Simulation summary

Formula & Symmetry & Theory & Bulk modulus [GPa] \\
\hline
YHg & Pm$\bar{3}$m & DFT (PBE) & 66 \\
Ga6AlSb2As5 & Cm & PET-OMAD-S (machine-learned potential) & 58 \\
TiSi$_3$C$_4$ & P3m1 & MACE-MPA-0 (machine-learned potential) & 198 \\
InBaO$_2$I & Cmcm & SevenNet-0 (machine-learned potential) & 32 \\